Compound; Space group; Case; Method; Remark; m_e* [m_0]; experiment
tetragonal ordered ZnGe1.5Sn1.5O4; P4mm, #99; -; rev-vdW-DF2; -; 0.68; -
monoclinic ordered Hf0.5Zr0.5O2; Pc, #7; uniaxial strain ε = +1.5% along [001]; DFT-PBEsol; -; 1.54; -
orthorhombic GaNbO4; Pmc21, #26; [100], [010] shear strain component = +0.75%; DFT-PBE; doubtful; 2.31; -
CrBr3; R-3; -0.5% biaxial strain in the (0001) plane; rev-vdW-DF2; doubtful; 1.78; -
monoclinic CSi2O6; C2, #5; -; DFT-r2SCAN; -; 0.52; -
monoclinic ordered GaP0.375As0.375Sb0.25; Pm, #6; -; DFT-r2SCAN; -; 0.07; -
trigonal ordered CuCl0.5I0.5; P3m1, #156; -; PBE+D3(BJ); -; 0.21; -
rhombohedral ordered Na0.5Li0.5SbF6; R-3m, #166; in the unit cell of NaLiAs2F12; DFT-PBE; -; 0.94; -
monoclinic ordered Mg0.5Zn0.5O; Pm, #6; +1% isotropic strain within the (010) plane; DFT-PBEsol; -; 0.25; -
rutile SnO2; P42/mnm, #136; (001)-plane biaxial strain: +1.6%, cell clamped out of plane; revTPSS; -; 0.16; unstrained SnO2 (P42/mnm): electron mass 0.3 m_e (density-of-states)
triclinic Ga2ScAlO6; P1, #1; (100)-plane biaxial strain: +1.5%, cell clamped out of plane; DFT-r2SCAN; -; 0.36; -
γ-Si3N4; Fd-3m, #227; -2.4% isotropic strain within the (001) plane; DFT-PBEsol; -; 0.38; Si3N4 (amorphous): electron mass 0.5 m_e (film, approximate value)
tetragonal ordered PbSe0.5Te0.5; P4/mmm, #123; -; DFT-PBE; doubtful: the gap is so narrow that the bands may be inverted; 0.13; -
tetragonal BaAl2TiO6; P4/mmm, #123; -; SCAN; -; 1.07; -
cubic Na2PtI6; Fm-3m, #225; -; DFT-r2SCAN; -; 0.31; -
trigonal ordered Mg0.125Zn0.875S0.75Se0.25; P3m1, #156; -; r²SCAN+rVV10; -; 0.18; -